[r2SCAN] NdFe4Sb12 skutterudite: elastic stiffness constant C11 = 183 GPa, elastic stiffness constant C12 = 23.2 GPa, elastic stiffness constant C44 = 49.6 GPa